Formula & Symmetry & System & Theory & Remark & Result \\
\hline
ZrPt3Ge2Si2 & Pm & - & HSE03+SOC & - & electronic DOS in a window of about ±0.2 eV centered on the Fermi energy 0.338 states/eV per atom \\
MoIr$_{3}$Co$_{2}$ & C2/m, no. 12 & - & GGA-PBEsol & - & electronic DOS in a window of about ±0.2 eV centered on the Fermi energy 1.085 states/eV per atom; spin polarisation in the vicinity of the Fermi level -21.01 %; Voigt–Reuss–Hill shear modulus 167.8 GPa; Young's modulus (Voigt–Reuss–Hill average) 426.7 GPa; largest local spin magnetic moment μ$_{spin}$ 0.980 μ_B; Poisson's ratio (Voigt–Reuss–Hill average) 0.272 \\
WCoNi$_{2}$Ge$_{2}$ & P4mm, no. 99 & on the lattice of WPdNi2Ge2 & HSE & - & electronic DOS in a window of about ±0.2 eV centered on the Fermi energy 0.265 states/eV per atom; spin polarisation in the vicinity of the Fermi level -46.77 %; largest local spin magnetic moment μ$_{spin}$ 2.258 μ_B \\
CuS & C2/m & - & r²SCAN & - & electronic DOS in a window of about ±0.2 eV centered on the Fermi energy 0.343 states/eV per atom; mean Fermi velocity ⟨v$_{F}$⟩ 4.850 10⁵ m/s \\
shandite-type Ni$_{3}$In$_{2}$Se$_{2}$ & - & - & MS-PBEl & - & electronic DOS in a window of about ±0.2 eV centered on the Fermi energy 0.510 states/eV per atom \\
HfCr$_{2}$In & P4/mmm, no. 123 & - & GGA-PBEsol & not the ground state; doubtful & electronic DOS in a window of about ±0.2 eV centered on the Fermi energy 0.969 states/eV per atom; mean Fermi velocity ⟨v$_{F}$⟩ 2.401 10⁵ m/s; spin polarisation in the vicinity of the Fermi level -32.92 % \\
C40 TiSi$_{2}$ & - & - & DFT-LDA & - & electronic DOS in a window of about ±0.2 eV centered on the Fermi energy 0.408 states/eV per atom \\
VNb$_{2}$S$_{3}$Se$_{3}$ & P3m1, no. 156 & on the lattice of TaNb2S3Se3 & r2SCAN+rVV10 & - & electronic DOS in a window of about ±0.2 eV centered on the Fermi energy 0.607 states/eV per atom; spin polarisation in the vicinity of the Fermi level 30.88 %; largest local spin magnetic moment μ$_{spin}$ 1.347 μ_B \\
Pb$_{3}$SeTe$_{2}$ & Cmmm, no. 65 & at 8 GPa & r²SCAN & - & electronic DOS in a window of about ±0.2 eV centered on the Fermi energy 0.488 states/eV per atom \\
A15 Nb$_{3}$Au & - & - & DFT-LDA & - & electronic DOS in a window of about ±0.2 eV centered on the Fermi energy 1.395 states/eV per atom \\
Pt$_{2}$Ni$_{3}$Al$_{5}$ & P2/m, no. 10 & - & mBEEF & - & electronic DOS in a window of about ±0.2 eV centered on the Fermi energy 0.339 states/eV per atom \\
Ag$_{3}$CuSe$_{2}$ & R32, no. 155 & -1.5% biaxial strain in the (11-20) plane, other dimensions held & BEEF-vdW & - & electronic DOS in a window of about ±0.2 eV centered on the Fermi energy 0.061 states/eV per atom; strain-induced change in total energy 3.937 meV/atom; mean in-plane normal stress in the tension-positive convention -1.874 GPa \\